DFT results

## gas-phase addition of SiH4 to MoO2Br2 to form Mo(SiH3O)(OH)Br2
ωB97X-D3(BJ) results
Hirshfeld stockholder charge of the first reactant's molybdenum atom: 0.83 e
second reactant's reacting H–Si bond length: 1.48 Å
H–Si Mayer bond order in the second reactant (reacting bond): 0.96

## the gas-phase oxidative addition Mo(C6H6)(CO)2 + SiH4 → MoH(C6H6)(SiH3)(CO)2
ωB97X-D3(BJ) results
Hirshfeld stockholder charge of the first reactant's molybdenum atom: 0.32 e
second reactant's reacting Si–H bond length: 1.48 Å
Si–H Mayer bond order in the second reactant (reacting bond): 0.96
Hirshfeld (stockholder) charge of silicon in the second reactant: 0.29 e